We ran r2SCAN on oxygen-vacancy–nitrogen complex near the interface of an amorphous HfO$_2$ film on amorphous In$_2$O$_3$ (distance from interface 1 into the amorphous HfO$_2$: 0.0 Å) (remark: one site in one model; a metastable level in HSE06; the same calculation in HSE06 missed its lab check) and found that its transition level above valence band of amorphous In2O3 (+1/0) is 0.99 eV and its transition level above valence band of amorphous In2O3 (0/-1) is 0.90 eV.